Computed values

DFT-r2SCAN gives Co2PtCu in No. 164 a formation energy of -0.08 eV per atom. When Pb(OH)2 (phase not stated) is measured, the formation enthalpy is -515.9 kJ/mol (298 K). r2SCAN+rVV10 gives lead dihydroxide in No. 11 a formation energy of -1.13 eV per atom. DFT-r2SCAN predicts that AgLaOS in No. 129 has a formation energy of -2.23 eV per atom. DFT-r2SCAN predicts that La2Be2SiO7 in P-421m has a formation energy of -3.40 eV per atom. DFT-PBE gives V8Pt in No. 139 a formation energy of -0.20 eV per atom. DFT-PBEsol predicts that LaNiGa2 in No. 63 has a formation energy of -0.64 eV per atom. DFT-r2SCAN predicts that MoB2P4 in No. 156 has a formation energy of -0.47 eV per atom. r2SCAN+rVV10 gives NaTl2CoCl6 in No. 225 a formation energy of -1.28 eV per atom. DFT-r2SCAN gives Ca3Ni8Ag in No. 160 a formation energy of -0.08 eV per atom. DFT-r2SCAN predicts that MgAlH5 in No. 15 has a formation energy of -0.13 eV per atom. r2SCAN+rVV10 gives thallium(I) selenite in No. 164 a formation energy of -0.89 eV per atom. r2SCAN+rVV10 predicts that CsBaBi in No. 129 has a formation energy of -0.89 eV per atom.